{"compound": "Ga3Cr2V4C3", "space_group": "C2/c", "method": "r2SCAN", "states at the Fermi level per eV per atom of its element (V 3d)": 0.72, "states at the Fermi level per eV per atom of its element (Cr 3d)": 0.84, "states at the Fermi level per eV per atom of its element (Ga 4s)": 0.008, "states at the Fermi level per eV per atom of its element (Ga 4p)": 0.093, "states at the Fermi level per eV per atom of its element (C 2p)": 0.053}
{"compound": "C21H21OP", "space_group": "R3", "method": "r²SCAN+rVV10", "shear modulus [GPa]": 3.8, "Young's modulus [GPa]": 10.2, "Poisson ratio": 0.35, "density [g/cm³]": 1.29, "hydrostatic bulk modulus [GPa]": 11.5, "universal anisotropy index": 2.7}
{"compound": "TiVSe2I2", "space_group": "Imm2", "method": "HSE06", "theoretical least direct gap [eV]": 1.53}
{"compound": "V3Sn2Cr3Li4O16", "space_group": "P1", "method": "r²SCAN+U", "electron mass (at 4° from a) [m_e]": 16}